Calculated properties

Formula	Space group	Case	Functional	Remark	Result
Pd6BBi2	Fm-3m	Ge substituting for Bi, 1 in 8	PET-MAD-S 1.6 (machine-learned potential)	-	substitution energy 0.1 eV
orthorhombic BiMnO<sub>3</sub>	-	(100) surface plane, 8.4-Å-thick slab	HSE	-	magnetic moment per atom 0.8 μB per atom
HfAg<sub>3</sub>S<sub>4</sub>	P-43m	V<sub>Hf</sub><sup>×</sup> defect, 32-atom supercell	r²SCAN	-	average outward displacement of the defect's nearest neighbors -0.034 angstrom; maximum displacement of a host atom from its unrelaxed position 0.239 angstrom
SnGe<sub>3</sub>S<sub>2</sub>Te<sub>2</sub>	Pm	Pb<sub>Ge</sub> defect (next to 1 S), sublattice concentration 1/12	r²SCAN	doubtful: it includes the strain energy of another functional's geometry	substitution energy -0.8 eV
Y<sub>4</sub>AgAl<sub>3</sub>	P4/mmm	(110) surface plane, 10.0-Å-thick slab	r2SCAN+SOC	doubtful: it includes the strain energy of another functional's geometry	E<sub>surf</sub> 1.1 J/m2
Sn<sub>2</sub>WMo<sub>2</sub>S<sub>10</sub>	Cm	-	r2SCAN+D3(BJ)-ATM	-	computed bandgap 0.4 eV
Ba<sub>3</sub>MnSn<sub>2</sub>O<sub>9</sub>	P-3m1	V<sub>Sn</sub><sup>×</sup> defect, 30-atom supercell	HSE	-	computed energy of the lowest unoccupied state relative to the highest occupied state 0.719 eV; total spin magnetic moment of the cell 6 Bohr magnetons; largest local magnetic moment (spin contribution) 2.932 Bohr magnetons
Sc<sub>2</sub>AgGa	Fm-3m	V<sub>Sc</sub><sup>×</sup> defect, 32-atom supercell	r²SCAN	-	DOS near E<sub>F</sub> (about ±0.4 eV) 0.675 states/eV per atom
Sr<sub>2</sub>Mn<sub>4</sub>Si<sub>3</sub>Ge	Amm2	-	r²SCAN	-	DOS near E<sub>F</sub> (about ±0.4 eV) 0.436 states/eV per atom; spin polarisation in the vicinity of the Fermi level -9.27 %; isotropic shear modulus μ (Hill approximation) 53.58 GPa; Hill-averaged Young's modulus 126.5 GPa; largest local magnetic moment (spin contribution) 3.944 Bohr magnetons; mixing energy relative to SrMn<sub>2</sub>Ge<sub>2</sub> and SrMn<sub>2</sub>Si<sub>2</sub> in the I4/mmm structure 0.839 meV per atom
Ta<sub>5</sub>Nb<sub>2</sub>MoC<sub>8</sub>	C2/m	B<sub>i</sub><sup>×</sup> defect, 32-atom supercell	HSE	-	DOS near E<sub>F</sub> (about ±0.4 eV) 0.238 states/eV per atom
Zn<sub>6</sub>Se<sub>5</sub>Te	Cm	-	HSE	-	computed maximum gap around the Fermi energy 2.004 eV; computed energy of the lowest unoccupied state relative to the highest occupied state 2.004 eV
In<sub>8</sub>Sn<sub>3</sub>	C2/m	(110) surface plane, 13.0-Å-thick slab	WC	doubtful	DOS near E<sub>F</sub> (about ±0.2 eV) 0.450 states/eV per atom
Ca<sub>3</sub>SbBr<sub>3</sub>	Pm-3m	Sb<sub>i</sub><sup>×</sup> defect, 28-atom supercell	HSE	-	computed maximum gap around the Fermi energy 1.479 eV; computed energy of the lowest unoccupied state relative to the highest occupied state 0.246 eV; total spin magnetic moment of the cell 1 Bohr magnetons; largest local magnetic moment (spin contribution) 0.283 Bohr magnetons
Ga<sub>5</sub>Ge	Cmmm	(010) surface plane, 17.9-Å-thick slab	SG4	-	E<sub>vac</sub> − E<sub>F</sub> 4.2 eV
Na2MgIrO4	P2/m	N substituting for O (6-fold site), 1 in 16	r²SCAN	-	DOS near E<sub>F</sub> (about ±0.4 eV) 0.280 states/eV per atom; spin polarisation in the vicinity of the Fermi level -49.14 %; total spin magnetic moment of the cell 4.934 Bohr magnetons; largest local magnetic moment (spin contribution) 0.717 Bohr magnetons
β-Al2TiO5	Cmcm	Pd substituting for Al, 25% Pd	TASK	-	total spin magnetic moment of the cell 1 Bohr magnetons; largest local magnetic moment (spin contribution) 0.615 Bohr magnetons
Ag4Zn	C2/m	Cu substituting for Zn, 1 in 7	r²SCAN	-	substitution energy 0.3 eV
Ti<sub>3</sub>InN	C2/m	(010) surface plane, 4.1-Å-thick slab	r²SCAN	-	E<sub>vac</sub> − E<sub>F</sub> 3.7 eV
Na<sub>3</sub>GaH<sub>6</sub>	Fm-3m	-	SG4	-	mean atomic volume 12 Å³/atom
CoO8Cl2	R-3	sheet, 1 layer	HISS	-	ionisation energy 10.3 eV
SrAl<sub>2</sub>As<sub>2</sub>	R-3m	Ge<sub>Al</sub> defect, sublattice concentration 1/14	GGA-PBEsol	doubtful	total spin magnetic moment of the cell 0.292 Bohr magnetons; largest local magnetic moment (spin contribution) 0.024 Bohr magnetons
LiSnS2	R-3m	(10-10) surface, 5.4 Å film	HSE	doubtful: it includes the strain energy of another functional's geometry	E<sub>surf</sub> 0.3 J/m2
Sr<sub>2</sub>Bi<sub>2</sub>O<sub>5</sub>	P2<sub>1</sub>/c	Zn<sub>Bi</sub> defect, sublattice concentration 1/8	GGA-PBEsol	-	substitution energy 1.4 eV
Cu<sub>6</sub>As<sub>2</sub>PS<sub>7</sub>	Cc	middle dopant pair	r2SCAN+SOC	doubtful: it includes the strain energy of another functional's geometry	pair binding energy (negative = bound) -0.003 eV